formula & symmetry & functional & result \\
\hline
GeSiN2O & Cc & PBE & mean bond length between the Ge site and its 4 nearest neighbours 1.827 Å \\
Sr$_5$Mn$_4$CO$_{13}$ & Pm, #6 & PBE+U & lattice parameter a 8.947 Å; lattice parameter b 3.818 Å; unit cell dimension c 8.968 Å; β (conventional cell) 90.30 degrees \\